DFT results

PBEsol ΔSCF on r2SCAN+rVV10 geometries run on pristine surface of amorphous InGaZnO4, C atom (bonded to 2 H and 2 C; one of 2 alike) of intact adsorbed Ru(EtCp)2, coverage 0.86 per nm² (remark: not checked against measurements; one small patch, and a learned potential made the glass; a bond of the surface opens) finished: core-level C 1s binding-energy shift (relative to C bonded to 2 H and 2 C in gaseous Ru(EtCp)2) = 1.09 eV